Computed values

rhombohedral MgNiO2 (R-3m) by r2SCAN => magnetization M 0.49 Bohr magnetons per atom
beta-MnO2 (P42/mnm), -1% biaxial strain in the (001) plane by LDA => magnetization M 0.00 Bohr magnetons per atom
tetragonal Cu2MnSiTe4 (I-42m), pressure: 4 GPa by PBE => magnetization M 0.59 Bohr magnetons per atom
tetragonal MnO (P42/mmc), fixed CuO cell by RPBE+U => magnetization M 2.11 Bohr magnetons per atom
tetragonal LaYFe2O6 (P4/mmm) by HSE06 => magnetization M 1.00 Bohr magnetons per atom
orthorhombic MnFe2Ni3 (Pmmm) by PBEsol => magnetization M 1.33 Bohr magnetons per atom
monoclinic Pb2HfRuO6 (C2/m) by PBE => magnetization M 0.20 Bohr magnetons per atom
trigonal SnReSe4 (P-3m1) by TPSS => magnetization M 0.15 Bohr magnetons per atom
rhombohedral NaTiNBr (R3m), +2% (11-20) biaxial strain, out-of-plane dimension fixed by PBEsol => magnetization M 0.24 Bohr magnetons per atom
hexagonal W3ReSe8 (P-6m2) by PBE => magnetization M 0.00 Bohr magnetons per atom
MnAl2O4 spinel by optB86b-vdW+U => magnetization M 0.00 Bohr magnetons per atom
D022 Mn3Ga, uniaxial strain ε = +1% along [100] by PBE => magnetization M 0.42 Bohr magnetons per atom [experiment: unstrained Mn3Ga (tetragonal D0_22, I4/mmm): saturation moment per atom 0.25 μB (approximate value)]